With r2SCAN meta-GGA, we obtain for Zr4MnBi (Pnma) a volume per atom of 22.1 Å³ per atom.
With r²SCAN+U, we obtain for Eu2VO4 (C2/m) a mean atoms-in-molecules (AIM) basin volume for Eu of 16.5 Å³, a mean atoms-in-molecules (AIM) basin volume for V of 7.1 Å³ and a mean atoms-in-molecules (AIM) basin volume for O of 12.6 Å³.